SrPbO2 (P4mm) by DFT (LDA) (remark: doubtful: the cell and its end members may not have kept one structure) => energy of mixing from PbO and SrO in the P4/nmm structure -2.959 meV/atom